r2SCAN+D3(BJ) run on BaCu2Ga (R-3m), (11-20) surface, 8.7 Å film finished: density of states N(E) averaged over approximately EF ± 0.2 eV = 0.631 states/eV per atom
SCAN run on CsCl-type ruthenium monosilicide (No. 221), (110) surface, film 12.5 angstroms in thickness finished: density of states N(E) averaged over approximately EF ± 0.2 eV = 0.282 states/eV per atom
rev-vdW-DF2 run on MnFeSe2 (No. 115), freestanding sheet, N = 4 layers finished: density of states N(E) averaged over approximately EF ± 0.2 eV = 0.893 states/eV per atom, spin polarization near EF = 1.27 %, max. atomic spin moment ms = 1.545 μB
LDA run on Fe2CoNi (No. 123), (110) surface, film 3.4 angstroms in thickness finished: density of states N(E) averaged over approximately EF ± 0.2 eV = 1.356 states/eV per atom, spin polarization near EF = -55.49 %, max. atomic spin moment ms = 2.630 μB